Task: estimate the HSE06 result for V_O near the a-SiO₂/β-Ga₂O₃(-201) interface (2.9 Å into β-Ga₂O₃ from interface 1, site bonded to 4 Ga) (remark: one site in one model; one charge is only metastable; this method missed its lab check; includes rebonding).
Answer: vertical level above valence band of β-Ga2O3 (charge -1 to 0) 2.39 eV, structural relaxation energy after vertical charging, q = -1 to q = 0 1.86 eV and mass-weighted displacement ΔQ between charge states 0 and -1 15.3 amu^½ Å